First-principles data

[ωB97M-V/SMD//B3LYP-D4 with no outer waters] [FeCl3(OH)]⁻ anion in water, tetrahedral, sextet: Fe–Cl Wiberg bond index (min) = 0.51, highest Wiberg bond index (WBI) between Fe and Cl = 0.52, Wiberg bond index (WBI) between Fe and the hydroxo ligand = 0.61